DFT results

compound, symmetry, functional, remark, mh* along the heaviest direction [mₑ]
Dy3CdO2(BH4)2Br4F, Pm, r2SCAN+rVV10, or more, 50